{"formula": "tetragonal ruthenium dioxide (RuO2)", "sg": "P4_2/mnm, No. 136", "case": "S_i migration, migration saddle of highest energy along [001], S surrounded by 2 O and 1 Ru, off-site Ru host atoms", "xc": "DFT-r2SCAN", "remark": "run without spin, though r2SCAN would give the crystal moments", "minimum S-O distance [Å]": 1.68, "minimum S-Ru distance [Å]": 2.13, "offset of the sulfur atom from the closest occupied oxygen site (perfect-crystal position) [Å]": 1.27, "d(S–nearest vacant Ru site) [Å]": 1.4}